First-principles data

Q: What does r²SCAN give for cadmium germanium nitride (CdGeN₂) (space group #33)?
A: The electronic part of the relative permittivity at the r²SCAN level is 6.10.